Computed values

Crystal, Symmetry, System, Method, DOS near E_F (about ±0.2 eV) [states/eV per atom], Fermi velocity averaged over the Fermi surface [10⁵ m/s], Strain-induced change in total energy [meV per atom], Stress along the uniaxial loading direction (positive for tension) [GPa]
CdO, Fm-3m, -3% uniaxial strain along [001], vdW-DF3-opt2, 0.171, 2.361, 5.571, -4.594